First-principles data

According to GGA-PBEsol, La2Cu3Ga6 (P-62m) (remark: without LO-TO splitting) has an ω_max(Γ) of 234 cm-1. According to PET-OMat-S (machine-learned potential), tetragonal Mg2ScCu (I4/mmm, No. 139) (remark: without LO-TO splitting) has an ω_max(Γ) of 249 cm-1. According to GGA-PBEsol, orthorhombic Pd6Ag5Bi (Cmmm, No. 65) (remark: without LO-TO splitting) has an ω_max(Γ) of 200 cm-1. According to EAM (force field), tetragonal Ni4Cu3Al (I4/mmm, No. 139) (remark: doubtful: it relaxed to a cell whose proportions differ from the given one's by over 8%; without LO-TO splitting) has an ω_max(Γ) of 324 cm-1. At the PET-OMat-S (machine-learned potential) level, PdAu4Ag3 (I4/mmm) (remark: without LO-TO splitting) shows an ω_max(Γ) of 157 cm-1. According to PET-OMat-S (machine-learned potential), Ru2NiCu5 (P3m1) (remark: without LO-TO splitting) has an ω_max(Γ) of 269 cm-1. At the GGA-PBEsol level, tetragonal V2RhPd2 (I4/mmm, No. 139) (remark: without LO-TO splitting) shows an ω_max(Γ) of 295 cm-1. According to GGA-PBEsol, orthorhombic TaPt (Pmma, No. 51) (remark: without LO-TO splitting) has an ω_max(Γ) of 190 cm-1. At the PET-MAD-S 1.6 (machine-learned potential) level, Mo2CSi (P-6m2) (remark: without LO-TO splitting) shows an ω_max(Γ) of 643 cm-1. According to GGA-PBEsol, hexagonal Nb4SnC2S (P-6m2, No. 187) (remark: without LO-TO splitting) has an ω_max(Γ) of 661 cm-1. According to PET-OMAD-S (machine-learned potential), monoclinic Mg6Pt5Ag (P2/m, No. 10) (remark: without LO-TO splitting) has an ω_max(Γ) of 352 cm-1. At the PET-OMAD-S (machine-learned potential) level, hexagonal LaTaSi3 (P63/mmc, No. 194) (remark: without LO-TO splitting) shows an ω_max(Γ) of 498 cm-1. At the GAM level, monoclinic LaHS2 (P21/m, No. 11) (remark: without LO-TO splitting) shows an ω_max(Γ) of 2736 cm-1. According to PET-OMAD-S (machine-learned potential), tetragonal Y5InTe4 (I4/m, No. 87) (remark: without LO-TO splitting) has an ω_max(Γ) of 180 cm-1. According to PET-OMat-S (machine-learned potential), tetragonal V2MoAu (P4/nmm, No. 129) (remark: without LO-TO splitting) has an ω_max(Γ) of 289 cm-1. At the GGA-PBEsol level, tetragonal CoCu3Al5 (I-4m2, No. 119) (remark: without LO-TO splitting) shows an ω_max(Γ) of 361 cm-1. According to GGA-PBEsol, Y2PdCuAl4 (Amm2) (remark: without LO-TO splitting) has an ω_max(Γ) of 362 cm-1. At the MACE-MPA-0 (machine-learned potential) level, LaY2Cu (P4/mmm) (remark: without LO-TO splitting) shows an ω_max(Γ) of 122 cm-1. At the GGA-PBEsol level, tetragonal Sr2MnO3F (P4/nmm, No. 129) (remark: not the ground state; without LO-TO splitting) shows an ω_max(Γ) of 573 cm-1. At the rVV10 level, monoclinic AgGeSeS2 (C2/m, No. 12) (remark: without LO-TO splitting) shows an ω_max(Γ) of 369 cm-1. According to GGA-PBEsol, monoclinic Co2Hf3Si4 (C2/m, No. 12) (remark: without LO-TO splitting) has an ω_max(Γ) of 454 cm-1. According to DFT-LDA, tetragonal Cu2VS4 (P-42m, No. 111) (remark: without LO-TO splitting) has an ω_max(Γ) of 479 cm-1. According to PET-OMat-S (machine-learned potential), tetragonal Hf4CoBi2 (I4/mcm, No. 140) (remark: without LO-TO splitting) has an ω_max(Γ) of 262 cm-1. According to PET-OMat-S (machine-learned potential), Ba4Mg5Y (P4/mmm) (remark: without LO-TO splitting) has an ω_max(Γ) of 172 cm-1.